First-principles data

Calculations on the (11-20) surface of GaAlAs2 (space group P3m1) (4.0 Å film) with DFT (r2SCAN) yield a mean NN distance of 2.387 Å, a vertical distance between the film's topmost and bottommost nuclei of 2.426 Å and a minimum atomic pair distance r_min of 2.382 Å.
Calculations on the (010) orthorhombic RuNiCo surface (space group Imm2) (8.8 Å thick film) with DFT (PBEsol) yield a mean NN distance of 2.434 Å, a vertical distance between the film's topmost and bottommost nuclei of 7.008 Å and a minimum atomic pair distance r_min of 2.394 Å.
With DFT (PBEsol), we obtain for the (110) MgAgAs-type NiLuSb surface (6.6 Å thick film) a mean NN distance of 2.593 Å, a vertical distance between the film's topmost and bottommost nuclei of 4.623 Å and a minimum atomic pair distance r_min of 2.530 Å.
Calculations on a (10-10) film of InN (about 12 Å thick, with Al for the outermost In) with DFT (PBEsol) yield a mean NN distance of 2.016 Å, a thickness excluding van der Waals radii of 9.511 Å and a nearest-neighbour distance from a substitution site to the rest of the slab of 1.785 Å.